diamond (C), F interstitial, uncharged, spin magnetic moment 1 μ_B | r²SCAN (remark: rough, as an atom is too loosely held to be harmonic) | stretching force constant between F and C (the nearest C) 35.7 eV/Å² | stretching force constant between F and C (the 2nd nearest C) 9.3 eV/Å² | stretching force constant between F and C (the 3rd nearest C) 13.1 eV/Å² | stretching force constant between F and C (the 4th to 5th nearest C) 13.6 eV/Å²